According to r2SCAN, Si: the Si(001) surface with 3 N and 2 H added, structure 5b5701 has a ΔE vs. initial structure of -0.86 eV.
According to PBEsol, HfO2: polar orthorhombic HfO2 with 1 La and 1 Zr added, and 2 Hf and 1 O removed, in charge state −2, structure c15a30 has a ΔE vs. initial structure of -0.15 eV.